DFT results

orthorhombic ordered Sn0.75Ge0.25O2 (space group Cmmm, no. 65) | HSE06@PBE | theoretical energy band gap 2.30 eV
monoclinic ordered Hf0.4Ti0.6N (space group C2/m, no. 12), (001) biaxial strain, ε_∥ = -2.4%, ε_⊥ = 0 | WC | DOS near E_F (about ±0.2 eV) 0.378 states/eV per atom | strain energy 26.66 meV per atom | mean in-plane stress σ_∥ (positive = tensile) -18.36 GPa